Simulation summary

At the LDA level, a rhenium dopant on a tin site in Sr2SnO4 [P4_2/ncm, tetragonal] (1/4 substitution) (remark: doubtful: it includes the strain energy of another functional's geometry) shows an energy of substitution of 1.22 eV.
At the r2SCAN level, a niobium dopant on a vanadium site in VMo4 [R-3m, rhombohedral] (1/7 substitution) shows an energy of substitution of 0.18 eV.
According to SOGGA, Br substituting for C (site 1 of 2) in W2C [P-31m] (1 in 9) has an energy of substitution of 7.51 eV.
According to PET-OMat-S (machine-learned potential), a cadmium dopant on a silver site in AgAuGa2Se4 [I-4, tetragonal] (1/5 substitution) has an energy of substitution of -0.38 eV.
At the HSE06 level, a sulfur dopant on an oxygen site (site 1 of 4) in PbB4O7 [Pmn2_1, orthorhombic] (1/28 substitution) shows an energy of substitution of 4.55 eV.
At the HSE06 level, S substituting for P (site 5 of 5) in In5GaP5As [Cm] (1 in 15) (remark: doubtful) shows an energy of substitution of 0.50 eV.
According to rev-vdW-DF2, a germanium dopant on a niobium site (site 1 of 2) in NbSe2 [P6_3/mmc, hexagonal] (1/12 substitution) (remark: doubtful: it includes the strain energy of another functional's geometry) has an energy of substitution of 2.84 eV.
According to vdW-DF3-opt2, a niobium dopant on a tantalum site in D022 TaPd3 [I4/mmm, tetragonal] (1/9 substitution) (remark: doubtful: it includes the strain energy of another functional's geometry) has an energy of substitution of 0.18 eV.
At the PBEsol level, a rhodium dopant on a cobalt site in Nb3Co [Pm-3n, cubic] (1/8 substitution) shows an energy of substitution of -0.85 eV.
At the PBEsol level, a nickel dopant on a copper site in SrCu2O4 [I4_1/a, tetragonal] (1/8 substitution) shows an energy of substitution of -0.51 eV.
At the PBEsol level, a silicon dopant on a germanium site in LaCu3Ge2 [P6_3/mmc, hexagonal] (1/12 substitution) shows an energy of substitution of -0.07 eV.
According to N12, an antimony dopant on a bismuth site in Cu4Sn3Bi [Pmm2, orthorhombic] (1/4 substitution) (remark: doubtful: it includes the strain energy of another functional's geometry) has an energy of substitution of -0.29 eV.
According to optB86b-vdW, a zinc dopant on an aluminum site (site 1 of 2) in ordered AlAs0.25Sb0.75 [I-42m, tetragonal] (1/16 substitution) (remark: doubtful: it includes the strain energy of another functional's geometry) has an energy of substitution of 0.74 eV.
According to r2SCAN+SOC, a hafnium dopant on a tantalum site (site 2 of 2) in ordered TaW0.5Mo0.5N2 [P2/m, monoclinic] (1/8 substitution) (remark: doubtful: it includes the strain energy of another functional's geometry) has an energy of substitution of -0.95 eV.
According to MACE-MPA-0 (machine-learned potential), a cadmium dopant on an indium site in NaCl-type InAs (1/16 substitution) has an energy of substitution of 0.31 eV.
According to r2SCAN, Ir substituting for Al (site 1 of 4) in kyanite (Al2SiO5) [P-1] (1 in 8) has an energy of substitution of 7.73 eV.
According to PET-OMat-S (machine-learned potential), As substituting for Nb in Sr2AlNbO6 [Fm-3m] (1 in 4) has an energy of substitution of 5.33 eV.
According to PBEsol, a boron dopant on a carbon site in LiScC2O6 [R-3, rhombohedral] (1/8 substitution) has an energy of substitution of -0.44 eV.
At the PET-MAD-S 1.6 (machine-learned potential) level, a bismuth dopant on a sulfur site in Pb7S2Se5 [C2/m, monoclinic] (1/6 substitution) shows an energy of substitution of 2.16 eV.
According to PET-OMat-S (machine-learned potential), a lithium dopant on a copper site in SrCu2O3 [Cmmm, orthorhombic] (1/12 substitution) has an energy of substitution of -2.05 eV.
According to PET-OMAD-S (machine-learned potential), an antimony dopant on a tellurium site (site 4 of 4) in Ge7S2SeTe4 [Cm, monoclinic] (1/12 substitution) (remark: doubtful: the cells may differ in a second way, such as a distortion that only some of them made, so their differences needn't come from the stated change) has an energy of substitution of 0.77 eV.
At the HSE06 level, a copper dopant on a hafnium site in HfSe3 [P2_1/m, monoclinic] (1/8 substitution) (remark: doubtful: it includes the strain energy of another functional's geometry) shows an energy of substitution of 6.03 eV.
At the r2SCAN level, a hafnium dopant on a scandium site (site 1 of 3) in Sc3MnS6 [R3, rhombohedral] (1/9 substitution) shows an energy of substitution of -0.20 eV.
At the r2SCAN level, Zr substituting for Nb (site 2 of 2) in Hf2Nb3C5 [C2/m] (1 in 9) shows an energy of substitution of -0.74 eV.
At the r2SCAN+SOC level, a niobium dopant on a tantalum site (site 2 of 4) in Ta7Mo [P2/m, monoclinic] (1/28 substitution) shows an energy of substitution of 0.03 eV.
At the LAK level, a cesium dopant on a rubidium site in Rb2PtH6 [Fm-3m, cubic] (1/16 substitution) (remark: doubtful: it includes the strain energy of another functional's geometry) shows an energy of substitution of 0.10 eV.
At the HSE06 level, an arsenic dopant on a selenium site in Cu2PdGeSe4 [I-42m, tetragonal] (1/16 substitution) (remark: doubtful: the cells may differ in a second way, such as a distortion that only some of them made, so their differences needn't come from the stated change) shows an energy of substitution of 0.55 eV.
According to r2SCAN, a rhodium dopant on a gallium site in wurtzite GaAs (1/24 substitution) has an energy of substitution of 1.85 eV.
At the PET-MAD-S 1.6 (machine-learned potential) level, a tungsten dopant on a hafnium site in ScHf2B6 [P-31m, trigonal] (1/12 substitution) shows an energy of substitution of 1.63 eV.
At the PBEsol level, a cadmium dopant on an indium site (next to 3 As and 1 P) in ordered In0.8Ga0.2P0.4As0.6 [C2, monoclinic] (1/12 substitution) shows an energy of substitution of 0.86 eV.
At the r2SCAN level, a germanium dopant on an aluminum site in WCrFeAl [F-43m, cubic] (1/8 substitution) (remark: doubtful: the cells may be in different spin or electronic states, so their differences needn't come from the stated change) shows an energy of substitution of 2.51 eV.
At the r2SCAN+D3(BJ) level, a vanadium dopant on a titanium site in TiMoGe4 [C2/m, monoclinic] (1/6 substitution) (remark: doubtful: it includes the strain energy of another functional's geometry) shows an energy of substitution of 0.59 eV.